Crystal & Functional & Valence band offset (film relative to the substrate) [eV] & Conduction band offset (film relative to the substrate) [eV] \\
\hline
RbLaO₂ (101̄4) with a NaCl (110) overlayer & r²SCAN+rVV10 with HSE06 band edges & -1.94 & -0.000332 \\
TcP₃ (100) with a ZnO (101̄0) overlayer & r²SCAN+rVV10 with HSE06 band edges & -1.98 & -0.406 \\
orthorhombic BaTiO₃ (100) with a BaO (100) overlayer & r²SCAN+rVV10 with HSE06 band edges & 0.167 & -0.122 \\
MgI₂ (0001) with a SnS₂ (0001) overlayer & r²SCAN+rVV10 with HSE06 band edges & -0.513 & -2.37 \\
Pnma LaGaO3(001) on R3c BiAlO3(11-20) & r²SCAN+rVV10 with HSE06 band edges & -0.411 & 1.41 \\
Y₂Ti₂O₇ (110) with a ZrS₃ (001) overlayer & r²SCAN+rVV10 with HSE06 band edges & 0.128 & -2.41 \\
SrBi₂Ta₂O₉ (100) with a CaO (100) overlayer & r²SCAN+rVV10 with HSE06 band edges & -0.0754 & 1.50 \\
Ag₂ZnSiS₄ (010) with a SnSe₂ (0001) overlayer & r²SCAN+rVV10 with HSE06 band edges & -0.0376 & -1.75 \\
CdTe (110) with a tetragonal HfO₂ (101) overlayer & r²SCAN+rVV10 with HSE06 band edges & -3.26 & 1.75 \\
CdTe (110) with a MgO₂H₂ (0001) overlayer & r²SCAN+rVV10 with HSE06 band edges & -0.204 & 5.05 \\
rhombohedral CuAlO₂ (011̄2) with a MgO (100) overlayer & r²SCAN+rVV10 with HSE06 band edges & -2.20 & 1.00 \\
F-43m ZnSe(110) on F-43m AlP(110) & r²SCAN+rVV10 with HSE06 band edges & 0.0346 & 0.111 \\
Bi₂Te₃ (0001) with a KF (100) overlayer & r²SCAN+rVV10 with HSE06 band edges & -2.71 & 5.43 \\
P63mc CdS(11-20) on R-3m RbLaO2(0001) & r²SCAN+rVV10 with HSE06 band edges & -1.92 & -4.48 \\
CdCl₂ (0001) with a CdF₂ (111) overlayer & r²SCAN+rVV10 with HSE06 band edges & -0.0616 & 0.301 \\
AlAs (110) with a hexagonal GaN (112̄0) overlayer & r²SCAN+rVV10 with HSE06 band edges & -1.16 & 0.0624 \\